Crystal & Space group & Case & Functional & Result & experimental value \\
\hline
tetragonal SnSrO$_3$ & - & - & GGA-PBE & lattice parameter a 5.738 angstrom; c-axis length 8.352 angstrom; calculated density 6.144 g/cm³; average nearest-neighbor distance 2.188 angstrom; shortest distance between tin and a neighbouring atom 2.083 angstrom & SnSrO3 (orthorhombic, Pnma): density 6.56 g/cm³ (powder, X-ray density) \\
GeSiO4 & Cmmm & -1% biaxial strain in the (001) plane & GGA-PBEsol & lattice parameter a 6.023 angstrom; unit cell dimension b 6.079 angstrom; c-axis length 2.812 angstrom; calculated density 5.313 g/cm³; average nearest-neighbor distance 1.806 angstrom; min. O–1NN distance 1.784 angstrom & - \\
PtNi2 & I4/mmm & -0.8% uniaxial strain along [110] & GGA-PBE & lattice parameter a 2.673 angstrom; c-axis length 10.59 angstrom; calculated density 13.72 g/cm³; average nearest-neighbor distance 2.525 angstrom; min. Ni–1NN distance 2.469 angstrom; maximum first-shell bond length around nickel 2.673 angstrom & - \\
B2 AlCo & - & - & GGA-PBE & lattice parameter a 2.851 angstrom; calculated density 6.155 g/cm³; average nearest-neighbor distance 2.469 angstrom; min. Co–1NN distance 2.469 angstrom; maximum first-shell bond length around cobalt 2.469 angstrom & a = 2.854 Å (β), density 6.07 g/cm³ (pycnometric) \\